Simulation summary

According to r2SCAN with the gap of HSE06, with independent particles, Pb2ZrTiO6 (I4mm) has a film k at 532 nm of 0.00 and a film refractive index at 532 nm of 2.48. At the r2SCAN with the gap of HSE06, with independent particles level, HgO6Rb2Te2 (R-3m, #166) shows a film k at 532 nm of 0.00 and a film refractive index at 532 nm of 1.92. At the r2SCAN with the gap of HSE06, with independent particles level, tetragonal CaTiO3 (I4/mcm) shows a film k at 532 nm of 0.00 and a film refractive index at 532 nm of 2.34. At the r2SCAN with the gap of HSE06, with independent particles level, strontium bismuth niobium oxide (I4/mmm, #139) shows a film k at 532 nm of 0.00 and a film refractive index at 532 nm of 2.41. According to r2SCAN with the gap of HSE06, with independent particles, rhombohedral BiAlO3 (R3c) has a film k at 532 nm of 0.00 and a film refractive index at 532 nm of 2.38. At the r2SCAN with the gap of HSE06, with independent particles level, Li4O5Te (P-1, #2) shows a film k at 532 nm of 0.00 and a film refractive index at 532 nm of 1.81. At the r2SCAN with the gap of HSE06, with independent particles level, rhombohedral BaTiO3 (R3m) shows a film k at 532 nm of 0.00 and a film refractive index at 532 nm of 2.30. At the r2SCAN with the gap of HSE06, with independent particles level, bismuth tungsten oxide (Aea2, #41) shows a film k at 532 nm of 0.00 and a film refractive index at 532 nm of 2.40. At the r2SCAN with the gap of HSE06, with independent particles level, orthorhombic ZnSiN2 (Pna21) shows a film k at 532 nm of 0.00 and a film refractive index at 532 nm of 2.15. According to r2SCAN with the gap of HSE06, with independent particles, Ge2Hg3K2Se8 (Aea2, #41) has a film k at 532 nm of 0.00 and a film refractive index at 532 nm of 2.77. According to r2SCAN with the gap of HSE06, with independent particles, spinel CdS4Y2 has a film k at 532 nm of 0.04 and a film refractive index at 532 nm of 2.50. At the r2SCAN with the gap of HSE06, with independent particles level, O8SrZn7 (P3m1, #156) shows a film k at 532 nm of 0.00 and a film refractive index at 532 nm of 2.07. At the r2SCAN with the gap of HSE06, with independent particles level, MgTeO4 (P2/c) shows a film k at 532 nm of 0.00 and a film refractive index at 532 nm of 1.90. According to r2SCAN with the gap of HSE06, with independent particles, In2TiO5 (Pnma) has a film k at 532 nm of 0.00 and a film refractive index at 532 nm of 2.21. At the r2SCAN with the gap of HSE06, with independent particles level, titanium(IV) oxide(B) (C2/m, #12) shows a film k at 532 nm of 0.00 and a film refractive index at 532 nm of 2.32. At the r2SCAN with the gap of HSE06, with independent particles level, lithium boronitride (P4_2/mnm, #136) shows a film k at 532 nm of 0.00 and a film refractive index at 532 nm of 1.97.